{"compound": "SrCrO4", "space_group": "P21/c", "system": "Sr migration by the vacancy mechanism, charge: 2, path: the easiest", "method": "r2SCAN on a learned potential's paths", "diffusion energy barrier [eV]": 1.89}
{"compound": "potassium gallium hydride (KGaH₄)", "space_group": "Pnma", "method": "r2SCAN with HSE06 band edges", "p-type Fermi-level pinning energy relative to the valence band maximum [eV]": 3.42, "n-type pinning energy below the conduction band minimum [eV]": 0.95}
{"compound": "Ga2O3", "system": "Cu migration by the interstitial mechanism, β-phase, charge +1", "method": "RPA+ on r2SCAN's orbitals", "remark": "this method missed its lab check", "ΔE_m ([0 1 0] direction) [eV]": 0.17}
{"compound": "Pt2Si", "space_group": "P-62m", "system": "(11-21) surface, ending in 2 Si over 2 Pt and, on the other side, ending in Si over Pt", "method": "DFT-r2SCAN", "average surface energy [J/m2]": 1.44, "isotropic part of the mean tensile surface stress [N/m]": 3.5}
{"compound": "CaF2", "space_group": "Fm-3m", "system": "La on Ca's site next to Y on Ca's site", "method": "DFT-r2SCAN", "remark": "the host may rearrange around La_Ca–Y_Ca(-1); the host may rearrange around Y_Ca(-1)", "pairing energy (La_Ca× + Y_Ca′ ⇌ (La_Ca–Y_Ca)′, energy cost of separating the pair) [eV]": 1.24}
{"compound": "Bi₂Si₃O₉(101̄1) surface", "space_group": "P6₃/m", "system": "SiO-terminated, with O beneath", "method": "DFT-r2SCAN", "calculated surface electronic gap [eV]": 4.17}
{"compound": "α-quartz SiO2", "space_group": "P3221", "system": "N on O's site next to interstitial Na", "method": "PBE0", "remark": "the host may rearrange around N_O–Na_i(-2); some electrons of N_O–Na_i(-2) may be the host's own; the host may rearrange around Na_i(-1)", "pairing energy (N_O′ + Naᵢ′ ⇌ (N_O–Naᵢ)′′, energy cost of separating the pair) [eV]": -0.09}
{"compound": "SrRhIrGa₂(103) surface", "space_group": "I4̄m2", "system": "Ir-terminated, with Ga beneath", "method": "DFT-r2SCAN", "workfunction [eV]": 4.17}